crystal	symmetry	system	functional	remark	result
GaN(0001) with 0.75 ML Cl (relative to top-layer Ga)	-	ligand transfer Cl* + HCOOH → HCOO* + HCl, which hands HCOO to a top Ga atom (originally bonded to 3 N and 2 Cl), periodic surface cell, 1.05 nm² in area	RPBE//r²SCAN+rVV10	r2SCAN+rVV10 missed its lab check on barriers; a higher saddle may lie on the way; other bonds change too; the polar slab has an unscreened field	activation energy of the reverse reaction, measured from the adsorbed products 0.10 eV
gaseous ZnCl(OH)	-	name: chloro(hydroxo)zinc	binary-encounter-Bethe (BEB) theory on G0W0 levels//ωB97X-D3(BJ)	not checked against measurements	100 eV total electron ionisation (EI) cross-section 8.07 Å²; 200 eV total electron ionisation (EI) cross-section 6.96 Å²; 500 eV total electron ionisation (EI) cross-section 4.53 Å²; 1000 eV total electron ionisation (EI) cross-section 2.90 Å²
HfSiO4	I41/amd	yttrium substitutional on hafnium complexed with interstitial hydrogen, charge -1, spin 1/2, about C1 symmetry, nucleus: Si with 4 O at 1.62 to 1.65 Å, 1.87 Å from the atom with the most spin	r²SCAN on HSE06 geometries	this charge is never the stable one; the isotropic part lacks core polarization	²⁹Si isotropic hyperfine coupling constant 27.0 MHz; anisotropic HF interaction constant b for ²⁹Si (defined by A∥ = a + 2b) -1.57 MHz
zinc-blende GaAs	F-43m	platinum substitutional on gallium, charge 0, spin 3/2, about Td symmetry, nucleus: Ga with 4 As at 2.45 to 2.46 Å, 6.92 Å from the atom with the most spin, mean of 12 alike	PBEsol on HSE06 geometries	the ground state is unsure	Voronoi spin population of the atom 0.002 electrons
monoclinic Ga2O3	-	sulfur substitutional on oxygen complexed with an oxygen vacancy, O sites with 3 Ga ligands, mean bond length 1.91 Å, and 3 Ga ligands, mean bond length 1.91 Å, net spin moment 0 μB when the charge is +2 and 1 μB when it is +1, metastable geometry at charge +2	DD-r²SCAN	one charge is never the lowest (negative U); the host also self-traps holes; such values missed their lab check	vertical emission energy for recombination of a valence band hole with the defect in charge state +1 2.44 eV
polar orthorhombic (Pca21) HfO2 with Pr on 6.25% of the cation sites and compensating vacancies on 1.56% of the O sites	-	stress-free, one quasi-random Hf30Pr2O63 cell, uniform polarization reversal with the polar and spacer layers swapping roles	r2SCAN meta-GGA	the same calculation in r2SCAN+rVV10 missed its lab check; another path to the same state is lower; real films switch at far lower fields	intrinsic coercive field from the maximum slope of the switching path, forward 12.3 MV/cm; intrinsic coercive field from the maximum slope of the switching path, backward 9.3 MV/cm
α-quartz SiO2	-	iridium substitutional on silicon, charge -2, spin 1/2, about C1 symmetry, nucleus: Ir with 4 O at 1.98 to 2.05 Å, part of the defect and with the most spin	PBEsol on HSE06 geometries	transition-metal guests' couplings missed their lab check; the orbital term is left out, and may be large; the isotropic part lacks core polarization	anisotropic ¹⁹³Ir hyperfine constant b (A∥ = a + 2b) -24.2 MHz
Sb2Te3	R-3m	tetradymite structure, (0001) shear plane, [1-100] shear direction, other stress components relaxed	r²SCAN+rVV10	-	shear-induced dilatation at 1.4% shear strain 0.0 %; shear-induced dilatation at 3.5% shear strain 0.3 %; shear-induced dilatation at 4.4% shear strain 0.5 %; shear-induced dilatation at 5.2% shear strain 0.7 %; shear-induced dilatation at 6.1% shear strain 1.0 %; shear-induced dilatation at 7% shear strain 1.2 %
amorphous oxide with a metal composition of In:Ga:Zn = 4:1:1	-	O atom (neighbours Ga at 1.85 Å (which has 4 O), In at 2.06 Å (5 O), In at 2.14 Å (5 O); 2.33 Å from the defect) at an O vacancy (charge +2; the missing O was bonded to 2 In and 1 Ga; nearest metals In at 2.5 Å, Ga at 2.6 Å, In at 2.6 Å, In at 3.2 Å and In at 3.5 Å), convolved with a 1 eV broadening function, energies calibrated on the observed peak of ZnO	r²SCAN with half a core hole	not checked against measurements; a learned potential made the glass	σ_peak (O K-edge absorption, 1st of 3 peaks) 1.36 Mb; cross section at the 2nd of 3 maxima in the O K-edge NEXAFS 0.79 Mb; σ_peak (O K-edge XAS, peak 3 of 3) 0.49 Mb
tetragonal PbTiO3	-	molybdenum substitutional on lead	HSE06 hybrid DFT	less sure for a partly filled d or f shell; the host's gap is unsure	transition level ε(2+/+) measured from the VBM 2.13 eV; transition level ε(2+/+) measured down from the CBM 0.99 eV
amorphous oxide with a metal composition of In:Ga:Zn = 2:3:1	-	Ga atom (bonded to 5 O; 3.10 Å from the defect) at an O vacancy holding two H (charge +2; as one H on metal and a hydroxyl; the missing O was bonded to 1 In and 2 Ga; nearest metals Ga at 1.9 Å, In at 1.9 Å, Ga at 3.1 Å, Ga at 3.2 Å and Ga at 3.6 Å)	LAK on r²SCAN geometries	such values missed their lab check; a learned potential made the glass; includes a lasting rearrangement of the glass	gallium-71 quadrupolar coupling C_Q 15.1 MHz
galena (PbS)	Fm-3m	indium substitutional on lead	HSE06 hybrid DFT	spin-orbit coupling matters here, and is left out; a charge may not be stable; this method missed its lab check	transition level ε(+/−) measured from the VBM 0.71 eV; transition level ε(+/−) measured down from the CBM 0.09 eV
Y–O bond rupture upon HF2⁻ attack on the Y-silicate model compound Y(OH)2(H2O)-OSi(OH)3 in aqueous media	-	3 additional explicit water molecules, 1 M etchant, pathway in which the metal first binds the incoming group	ωB97M-V/SMD//B3LYP-D4	this method missed its lab check; includes the metal's uptake of water; the metal may hold too few waters; forms with a further bridge, which can be much lower, were left out	third-step (Y–O bond scission) transition-state electronic energy relative to the reactants at infinite separation -166.5 kJ/mol
a-In2O3	-	O atom (neighbours In at 2.20 Å (which has 6 O), In at 2.21 Å (6 O), In at 2.23 Å (6 O), In at 2.31 Å (6 O)), pristine structure from quench run 6, 1 eV line broadening, absolute energy scale set by the measured peak of ZnO	r²SCAN with a full core hole	not checked against measurements; a learned potential made the glass	σ_peak (O K-edge absorption, 1st of 3 peaks) 1.15 Mb; cross section at the 2nd of 3 maxima in the O K-edge NEXAFS 0.86 Mb; σ_peak (O K-edge XAS, peak 3 of 3) 0.36 Mb
alpha-Al2O3	-	scandium substitutional on aluminum, charge +1, spin 1/2, about C1 symmetry, nucleus: Al with 5 O at 1.78 to 1.97 Å, 2.4 Å from the atom with the most spin	DD-PBE0 on HSE06 geometries	the isotropic part lacks core polarization	²⁷Al isotropic hyperfine coupling constant -13.2 MHz; b(²⁷Al) = (A∥ − A_iso)/2 0.80 MHz
wurtzite AlN	P63mc	Ni on Al's site, charge +1, spin 1, about C3v symmetry, nucleus: N with 4 Al at 1.88 to 1.90 Å, 4.78 Å from the atom with the most spin, mean of 6 alike	PBEsol on HSE06 geometries	may be spin-contaminated	isotropic hyperfine parameter A_iso of ¹⁴N 0.68 MHz; axial part b of the ¹⁴N hyperfine interaction (A∥ = a_iso + 2b) 0.50 MHz; ¹⁴N nuclear quadrupole coupling constant 0.11 MHz; Voronoi spin population of the atom 0.017 electrons
bare Co(0001)	-	band of the Mo-O stretch of O bonded to Co and Mo (one mode per cell) at the reacting site after the step MoO2Cl2 → MoO2Cl* + Cl*, 0.8 nm² cell	rev-vdW-DF2	such values missed their lab check in r2SCAN+rVV10; the product may have lower forms	harm. freq. 781 cm⁻¹
Au	Fm-3m	yttrium replacing gold at the 60-degree (1/2)⟨110⟩ dislocation, dislocation with b = 1/2⟨110⟩ lying along ⟨110⟩ in the (111) slip plane, defect–image distance 8.7 Å along the line	DFT (PBEsol)	-	nearest-neighbor distance of Y in the bulk 2.90 angstrom; Löwdin charge of Y in the bulk -0.31 e
Nb_2 cluster on 1L-WSe2	-	lowest-energy structure found, unreacted with the surface	HSE06+D3(BJ)//r²SCAN+rVV10	the same calculation in r2SCAN+rVV10 missed its lab check; the intact adatom is only metastable	binding energy per atom relative to isolated adatoms (positive = bound) 0.93 eV; energy to remove one atom from the cluster as an isolated adatom 1.86 eV
subsurface interstitial C under the Ru(10-11) surface	-	1.5 C atoms/nm², most stable site 2.15 to 4.3 Å deep	BEEF-vdW on rescaled rev-vdW-DF2 geometries	the same calculation in rev-vdW-DF2 missed its lab check on pure metals	absorption energy (μ_C = E(CH4) − 2 E(H2), gas-phase references, exothermic negative) 2.62 eV; energy relative to the adsorbed state C* 1.92 eV
aminated (001)-oriented monoclinic HfO2 with surface densities of 3.8 nm⁻² for bridging NH2 and 3.8 nm⁻² for bridging OH	-	surface Hf atom (bonded to 6 O, and to F of the adsorbate; 1.6 Å below the adsorbate-free surface's top heavy atom) beside reacted HF (split into F (on Hf) and H (on N)), at a coverage of 0.95/nm²	HSE06 ΔSCF on r²SCAN+rVV10 geometries	its lab check passed, but had no case like this; the surface is metastable, as it has a lower form; other products may be lower; less sure for a transition metal in a compound	ΔEB(Hf 4f7/2) relative to the substrate line 0.26 eV
O-precovered Rh(211) (7.9 O per nm²) with adsorbed RhCl(PF3)2	-	slab area 1.78 × 10⁻¹⁴ cm² per cell	r²SCAN+rVV10//rev-vdW-DF2	the same calculation in rev-vdW-DF2 missed its lab check on clean surfaces; the surface itself rearranges; the layer rearranges into a higher form than its reference, and a lower one may exist; it may split as it lands; the slab's lower magnetic state isn't used	adsorption energy (negative values indicate binding) -3.17 eV
diffusion of the interstitial F along the coincidence interface of Al3Sc(111) with Ti-terminated TiN(111)	-	1:4 supercell match, relative rotation 0°, with the strain (-3.4% and -3.4%) applied to TiN	RPBE	the same calculation in r2SCAN missed its lab check; an idealized interface	E_seg relative to the same defect in bulk Al3Sc (negative = bound) -0.43 eV
amorphous ternary oxide containing indium and zinc in a mole ratio of 5 to 1	-	O atom (bonded to 2 In and 2 Zn at 2.02 to 2.16 Å), pristine structure from quench run 7	LAK on r²SCAN geometries	such values missed their lab check; a learned potential made the glass	NQCC C_Q for ¹⁷O 4.10 MHz
dissociation step *Mo(CH2CHCHCH2)(CH2CHCCH2) → *Mo(CH2CHCHCH2) + *CH2CHCCH2 on the (110) facet of Mo	-	-	r²SCAN+rVV10//rev-vdW-DF2	the same calculation in rev-vdW-DF2 missed its lab check	forward barrier Ea,fwd, referenced to the adsorbed reactant 0.86 eV
aqueous-phase reaction of H3PO4, aided by H3O⁺, with the silicon nitride model compound Si(OH)3-NHSi(OH)3 to break the Si–N bond	-	associative route in 1 M pre-associated etchant with 3 extra explicit solvent waters	ωB97M-V/C-PCM//B3LYP-D4	this method missed its lab check; the change with temperature is unreliable; ωB97M-V's Si-N barriers are far below those from measured etch rates	log10 of the reaction rate per bond in 1/s from the Eyring equation at 80 °C with the preassociated etchant complex at 1 M 2.8; log10 of the reaction rate per bond in 1/s from the Eyring equation at 160 °C with the preassociated etchant complex at 1 M 2.3
amorphous LaAlO3	-	reaction Al-O + H2 → Al-H + H-O of one molecule with one Al-O bond, at one 1.78 Å bond picked as typical, with the attacked Al bonded to 4 O, and the leaving O to 2 Al and 1 La at angles of 114° and 122° to the bond	rev-vdW-DF2 on r²SCAN+rVV10 geometries	the same calculation in r2SCAN+rVV10 missed its lab check on reaction energies; a learned potential made the glass; other bonds change too; the search is unsure in glasses with a metal	reaction energy relative to the gas-phase molecule and the pristine glass (negative = exothermic) 1.73 eV
diffusion of the O vacancy along the Σ5 (310)[001] symmetric tilt grain boundary in rock-salt MgO	-	charge state +2	HSE06 hybrid DFT	the same calculation in r2SCAN missed its lab check; no finite-size charge correction	migration barrier along [001] 1.53 eV; migration barrier along [1-30] 2.14 eV; lowest activation energy for migration along the boundary minus that in the bulk -0.64 eV
cyclo[CHCHCHCHCHCHCHCH] on the Al/Cu-terminated η2-CuAl(001) surface (b < c < a setting)	-	-	rev-vdW-DF2	this method missed its lab check	adsorption energy (negative values indicate binding) -2.53 eV; E_f (vs. CH4(g), H2(g)) 8.04 eV
diffusion of nitrogen along the Σ5 (310)[001] symmetrical tilt grain boundary in body-centered cubic tantalum	-	-	r2SCAN meta-GGA	this method missed its lab check	barrier to interstitial diffusion of N along [001] 1.40 eV; barrier to interstitial diffusion of N along [1-30] 1.40 eV
amorphous oxide with a metal composition of In:Ga:Zn = 5:1:6	-	Zn atom (bonded to 4 O; 2.04 Å from the defect) at an O vacancy (charge 0; the missing O was bonded to 2 In and 2 Zn; nearest metals In at 1.8 Å, In at 1.9 Å, Zn at 2.0 Å, Zn at 2.6 Å and Ga at 3.7 Å)	r2SCAN meta-GGA	such values missed their lab check; a learned potential made the glass	⁶⁷Zn quadrupole coupling constant (C_Q) -23.6 MHz; quadrupolar asymmetry 0.46
amorphous In-Ga oxide (In:Ga = 3:1)	-	Ga atom (bonded to 4 O at 1.84 to 1.88 Å), defect-free, quenched sample 6	LAK on r²SCAN geometries	such values missed their lab check; a learned potential made the glass	gallium-71 quadrupolar coupling C_Q -13.9 MHz